r2SCAN+rVV10 predicts that the reaction Ti-O + CH3OH → Ti-OCH3 + H-O of one molecule with one Ti-O bond in TiO2 glass (reactant state with the molecule at the site, one scissile bond of 1.84 Å picked for a low-energy TS, attacked Ti centre bearing 6 O, departing O bearing 2 Ti at 101° to the scissile bond) (remark: a learned potential made the glass; other bonds change too) has a distance from the attacked Ti to the leaving O of 1.98 Å, a distance from the attacked Ti to the molecule's O of 2.11 Å, a distance from the molecule's O to the transferred H of 0.98 Å and a distance from the leaving O to the transferred H of 2.40 Å.